First-principles data

crystal; symmetry; functional; result
Mg(VO)2(PO4)2·4H2O; #87; r2SCAN+U; magnetization 0.089 T
Au1 Pd9 Zr2; #123; r²SCAN; "absorptive part of the interband relative permittivity at 0.5 eV 38; absorptive part of the interband relative permittivity at 0.75 eV 31; absorptive part of the interband relative permittivity at 1 eV 25; absorptive part of the interband relative permittivity at 1.25 eV 15; absorptive part of the interband relative permittivity at 1.5 eV 16; absorptive part of the interband relative permittivity at 2 eV 39"
CuAu-type NbIr; -; r²SCAN; "density of states at the Fermi level with spin-orbit coupling 0.77 per eV per atom; cohesive energy including spin-orbit coupling 6.95 eV atom⁻¹"
PrCu4Al8; I4/mmm; r²SCAN; density of states at the Fermi level 0.24 per eV per atom
Br1 Cl3 Co1 Cu1; #1; r2SCAN+U+rVV10; "minimum Cu–Cl interatomic distance 2.24 Å; minimum Co–Cl interatomic distance 2.28 Å; minimum Cu–Br interatomic distance 2.39 Å"
Pd3 Sb1 Sr2; #166; r²SCAN; "number of electrons in occupied 4d states per Pd atom 9.5; band center ε_4d − EF of occupied Pd states -3.02 eV; number of electrons in occupied 5s states per Sb atom 1.7; band center ε_5s − EF of occupied Sb states -10.05 eV; number of electrons in occupied 5p states per Sb atom 3.9; band center ε_5p − EF of occupied Sb states -3.65 eV"
I5 Rb2 V1; #8; r2SCAN+U+rVV10; valence-band separation Ev1 − Ev2 within the VBM spin channel 0.16 eV
Al2 Sc3 Zn9; #71; r²SCAN; "λ_dip (reflectance) 420 nm; reflectance R(λ_dip) 49 %"